DFT results

compound  system  functional  remark  result
amorphous oxide with a metal composition of In:Ga:Zn = 1:2:1  Zn atom (bonded to 5 O; to 4 O without the defect; 3.23 Å from the defect) at an O vacancy (charge 0; the missing O was bonded to 1 In, 1 Ga and 1 Zn; nearest metals In at 1.3 Å, Ga at 1.7 Å, Zn at 3.2 Å, In at 3.4 Å and Zn at 3.5 Å)  LAK on r²SCAN geometries  such values missed their lab check; a learned potential made the glass; includes a lasting rearrangement of the glass  ⁶⁷Zn NMR quadrupolar coupling parameter C_Q 26.0 MHz
amorphous oxide of Ga and Zn in the atomic ratio 2:1  Zn atom (bonded to 6 O at 1.96 to 2.47 Å), pristine, quenched model 5  DFT-r2SCAN  such values missed their lab check; a learned potential made the glass  ⁶⁷Zn NMR quadrupolar coupling parameter C_Q -22.7 MHz; electric field gradient asymmetry parameter 0.36
amorphous oxide of Ga and Zn in the atomic ratio 1:2  Zn atom (bonded to 4 O at 1.89 to 2.03 Å), pristine, quenched model 4  HSE06 on r²SCAN geometries  such values missed their lab check; a learned potential made the glass  ⁶⁷Zn NMR quadrupolar coupling parameter C_Q -23.2 MHz
amorphous oxide with a metal composition of In:Ga:Zn = 2:1:3  Zn atom (bonded to 5 O; 2.15 Å from the defect) at an O vacancy with two H 3.6 and 3.9 Å away (charge +2; as one H on metal and a hydroxyl; the missing O was bonded to 1 In and 3 Zn; the metals nearest to the vacant site are Zn at 1.7 Å, Zn at 2.2 Å, Zn at 2.2 Å, In at 2.5 Å and Zn at 3.0 Å)  HSE06 on r²SCAN geometries  such values missed their lab check; a learned potential made the glass  ⁶⁷Zn NMR quadrupolar coupling parameter C_Q -24.8 MHz